Calculated properties

With DFT-PBEsol, we obtain for CdZn2O3 [I-4m2] a density of 6.116 g/cm³, an average nearest-neighbor distance of 2.015 Å, a lattice parameter a of 3.317 Å, a lattice parameter c of 14.37 Å and an average Cd-site bond length (4 nearest neighbors) of 2.187 Å.
With DFT-PBEsol, we obtain for Ga₅AlP₄As₂ [#8] ((100) plane strained biaxially by -3%) a largest As–ligand distance in the first coordination shell of 2.415 Å and an ε⊥ (normal to the (100) plane) of 2.698 %.